Calculations on Fe3VO6 (iron vanadium oxide) [#148] with r2SCAN+U yield a computed electronic band gap of 0.90 eV.
Calculations on SrBe2CrN4 (strontium beryllium chromium nitride) [#159] with HSE06 hybrid DFT yield a computed electronic band gap of 1.94 eV.
With r2SCAN meta-GGA, we obtain for antiperovskite Ca3BiN a computed electronic band gap of 0.73 eV.
Calculations on NaBa2AsTe [#129] with HSE06 hybrid DFT yield a computed electronic band gap of 1.02 eV.
Calculations on Cu2CoAlS4 (copper cobalt aluminum sulfide) [#115] with r2SCAN meta-GGA yield a computed electronic band gap of 0.00 eV.
Calculations on Li2C2O4 [#14] with HSE06 hybrid DFT yield a computed electronic band gap of 5.24 eV.
Calculations on GeAs2Te [R-3m] with HSE06 hybrid DFT yield a computed electronic band gap of 0.00 eV.
With HSE06 hybrid DFT, we obtain for cubic FeF3 [#221] a computed electronic band gap of 5.58 eV.